formula & space group & case & functional & remark & result \\
\hline
argutite (GeO$_2$) & - & +2.4% biaxial strain in the (001) plane & rigid-ion Morse (force field) & - & strain energy per atom 15.31 meV atom⁻¹; mean in-plane stress σ$_∥$ (positive = tensile) 10.20 GPa \\
hexagonal ZrBeSi & P6$_3$/mmc, No. 194 & -2% biaxial strain in the (11-20) plane & DFT-LDA & doubtful & strain energy per atom 12.65 meV atom⁻¹ \\